Computed values

compound; symmetry; system; theory; remark; result
BiCoGaO6; P312; -; r²SCAN+U+rVV10; -; "ρ_calc 7.60 g/cm^3; energy above the convex hull of competing phases 87 meV per atom"
CdFe2Te4; I-4; -; HSE06; -; volume 32.5 Å^3/atom
N6Sc5Y; C2/m; -; r2SCAN; -; net spin moment 0.00 Bohr magnetons per atom
ZnGa2SiAs4; I-42m; -; r2SCAN; -; volume 22.1 Å^3/atom
Al4B4MgO16V3; P2_1/m; -; r²SCAN+U; -; formation enthalpy -2.88 eV atom⁻¹
Ir2Si3Te3; R-3; light: 450, lifetime: 1, gap: HSE06, bands: semilocal; AMSET (on r²SCAN's bands); -; "electron mobility in the cell 76.5 cm2/V·s; μh in the photovoltaic cell 564.2 cm2/V·s"
GaSi2V; C2; -; r2SCAN; the magnetic order is undecided; "highest magnetic moment on any atom 0.71 μB; saturation magnetisation μ_0M_s 0.05 T; magnitude of the spin polarisation of the Fermi-level density of states 13 %"
CMgMn2Sb; P4/mmm; -; r2SCAN; -; "highest magnetic moment on any atom 3.41 μB; saturation magnetisation μ_0M_s 0.00 T; magnitude of the spin polarisation of the Fermi-level density of states 0.00 %; energy of the lowest non-ferromagnetic order relative to the ferromagnetic state -173 meV per magnetic atom"
Cs2Cu3F12Li; R-3m; -; HSE06; -; calculated electronic band gap 2.99 eV
LaNb6O36Sr3Ta3Te3; P-3m1; -; r2SCAN; -; volume 13.8 Å^3/atom
ScNi2Pd4; Cmmm; (171) surface; PBEsol; -; E_surf 1.83 J m⁻²
NbRu3SnSb3; R3; (10-11) surface; r²SCAN+rVV10; perhaps lowered by a distortion; E_surf 0.96 J m⁻²
Sc2Se5Si; C2/m; -; r²SCAN+rVV10; -; calculated electronic band gap 0.41 eV
AsBa2; I4/mmm; -; r²SCAN+rVV10; -; net spin moment 0.00 Bohr magnetons per atom
Pd8TiV3; Pmmm; -; r2SCAN; -; calculated electronic band gap 0.00 eV
MnO5V4; C2/m; -; HSE06; -; formation enthalpy -2.36 eV atom⁻¹
Al6MoTi; Cmmm; -; r2SCAN; -; "G-modulus 110 GPa; Young's modulus 259 GPa"
FePdF4; C2/m; -; r²SCAN+U; -; "highest magnetic moment on any atom 4.04 μB; saturation magnetisation μ_0M_s 0.00 T; energy of the lowest non-ferromagnetic order relative to the ferromagnetic state -69.2 meV per magnetic atom"
I2O3Si2; P321; -; the RPA on formation and cohesion (on r²SCAN's orbitals); -; "ACFDT-RPA formation energy -2.08 eV atom⁻¹; atomisation energy per atom within the random phase approximation (RPA) 4.74 eV atom⁻¹"
BeAl2O4; Fd-3m; compare: structure; PBEsol against the same structure relaxed again; -; PBEsol energy relative to the lower-energy structure in its trial report 51 meV per atom
AsPdRh; P4/nmm; -; r2SCAN; -; formation enthalpy -0.49 eV atom⁻¹
BPdSc; Cmmm; -; r2SCAN; -; formation enthalpy -0.83 eV atom⁻¹
Te2SO3; P-6m2; -; r²SCAN+rVV10; -; formation enthalpy -0.47 eV atom⁻¹
Ge3In5; I4/mcm; -; r2SCAN; -; "ρ_calc 6.75 g/cm^3; energy above the convex hull of competing phases 176 meV per atom; cohesive energy Ec 2.78 eV atom⁻¹; Fermi-level density of states 0.39 per eV per atom"